At the r²SCAN+rVV10 level, SrAg2SiS4 in I222 shows a volume per atom of 21.6 Å³ per atom.